Simulation summary

When the reaction Ga-O + H2 → Ga-H + H-O of one molecule with one Ga-O bond in InGaZnO4 glass (at one 2.11 Å bond picked as typical, with the attacked Ga bonded to 5 O, and the leaving O to 1 Zn, 2 In and 1 Ga at angles of 98°, 110° and 139° to the bond, before the molecule comes) is calculated with r2SCAN+rVV10 (remark: a learned potential made the glass), the q_Bader(attacked Ga) is 1.94 e and the net Bader charge on the departing O is -1.28 e.
We ran r2SCAN+rVV10 on the reaction Ga-O + H2O → Ga-OH + H-O of one molecule with one Ga-O bond in Ga2O3 glass (before the molecule arrives at one representative 1.84 Å Ga–O bond, attacked Ga coordinated by 5 O, leaving O by 3 Ga at 99° and 129° to that bond) (remark: a learned potential made the glass) and found that its q_Bader(attacked Ga) is 1.94 e and its net Bader charge on the departing O is -1.28 e.